Calculated properties

| Crystal | Space group | System | Functional | Remark | Result |
|---|---|---|---|---|---|
| trigonal Hf₂SSe₂Te | P3m1, No. 156 | ε_[11-20] = +0.75%, uniaxial | rev-vdW-DF2 | - | density of states within about 0.2 eV of the Fermi level 0.213 states/eV per atom |
| tetragonal hafnium(IV) chloride | I-42m, No. 121 | fixed TiCl₄ cell | HSE06+D3 | - | calculated smallest direct gap 6.448 eV |
| monoclinic MnGe₂I₆ | C2/m, No. 12 | - | HISS | - | net magnetic moment 0.6 μB/atom |
| trigonal SnYCsCl₆ | P312, No. 149 | -2.25% (0001) biaxial strain, out-of-plane dimension fixed | PET-OMAD-S (machine-learned potential) | - | energy relative to the unstrained cell 4.913 meV/atom; mean in-plane stress, positive in tension -1.011 GPa |
| Ga2Al5P4As3 | R3m | - | DFT-PBEsol | - | volume 21 Å³/atom |
| tetragonal In₂Ag | P4/nmm, No. 129 | - | DFT (LDA) | - | density of states within about 0.2 eV of the Fermi level 0.352 states/eV per atom |
| rhombohedral BiTaLi₂O₆ | R3, No. 146 | under biaxial strain of +1% in the (0001) plane | M06-HF | - | calculated smallest direct gap 9.563 eV |
| Y2Si3 | Fdd2 | on the lattice of Sc2Si3 | vdW-DF2 | - | density of states within about 0.2 eV of the Fermi level 0.344 states/eV per atom |
| orthorhombic Al₄CuPtTi₂ | Amm2, No. 38 | - | DFT-HSE06 | doubtful: it includes the strain energy of another functional's geometry | formation energy -0.6 eV/atom |
| tetragonal PdRu | P4/nmm, No. 129 | - | DFT (LDA) | - | calculated band gap 0.0 eV |
| rhombohedral FeV₃Ta₂ | R-3m, No. 166 | - | DFT-r2SCAN | - | calculated band gap 0.0 eV |
| monoclinic InSbS₄ | P2/m, No. 10 | ε_[010] = -1%, uniaxial | HSE06+D3 | - | lowest optical phonon at the zone centre (negative if imaginary) 72.97 cm⁻¹ |
| Cu2As | Fm-3m | - | GAM | - | density of states within about 0.2 eV of the Fermi level 0.417 states/eV per atom; mean Fermi velocity 7.560 10⁵ m/s; Drude plasma energy (mean over directions) 6.347 eV; resistivity times mean free path, ρλ (mean over directions) 9.670 10⁻¹⁶ Ω m² |
| K2BaSnI6 | R3 | -0.8% uniaxial strain along [11-20] | DFT-PBEsol | - | lowest optical phonon at the zone centre (negative if imaginary) 25.12 cm⁻¹ |
| orthorhombic disilicon dinitride oxide | Cmc2₁, No. 36 | under biaxial strain of -1.6% in the (100) plane | DFT-PBEsol | - | lowest optical phonon at the zone centre (negative if imaginary) 198.8 cm⁻¹; mean lattice thermal conductivity at 300 K 81.58 W/(m K); mean lattice thermal conductivity at 300 K with a single isotope of each element 82.77 W/(m K) |
| MgBiO3 | R-3 | +2% biaxial strain in the (10-10) plane | MACE-MPA-0 (machine-learned potential) | - | volume 14 Å³/atom |